Simulation summary

r²SCAN+rVV10 predicts that triclinic ScSeS (P-1) has a computed E_gap of 1.20 eV.
r2SCAN meta-GGA gives the orthorhombic MgGa2SnN4 (210) surface (Pmn2_1) a surface energy per unit area of 1.72 J/m^2.
r²SCAN+rVV10 predicts that Cd3TeSe2 (Cc) has a computed Eg^dir of 0.99 eV.
an optimally tuned hybrid (PBE-based, with a spin-orbit correction) predicts that orthorhombic Y2ZrO5 (Pnma) has a computed band gap indirectness (E_dir − Eg) from the optimally tuned hybrid of 0.00 eV.
r2SCAN meta-GGA gives the hexagonal Ni2Ga (10-11) surface (P6_3/mmc) (spin polarisation off) a surface energy per unit area of 1.98 J/m^2.
r2SCAN meta-GGA predicts that rhombohedral Li2SeO4 (R-3) has a maximum directional lattice thermal conductivity at room temperature from the Boltzmann transport equation with r2SCAN of 5.61 W/mK.
r²SCAN+rVV10 gives trigonal Mg2Ga2SeS4 (P-3m1) a maximum directional lattice thermal conductivity at room temperature from the Boltzmann transport equation with r2SCAN of 13.13 W/mK.
r2SCAN meta-GGA gives the tetragonal BeCdSn2As4 (121) surface (I-4) a surface energy per unit area of 0.65 J/m^2.
r2SCAN meta-GGA predicts that orthorhombic Li4GeO4 (Cmcm) has a maximum directional lattice thermal conductivity at room temperature from the Boltzmann transport equation with r2SCAN of 12.39 W/mK.
r2SCAN meta-GGA gives triclinic Hf3ZrN (P-1) a formation enthalpy of -0.83 eV per atom.
r²SCAN+rVV10 predicts that the monoclinic ordered CuAlSe1.5S0.5 (110) surface (C2) has a surface energy per unit area of 0.63 J/m^2.
HSE06 hybrid DFT gives tetragonal Li2CaSiO4 (I-42m) a computed E_gap of 7.22 eV.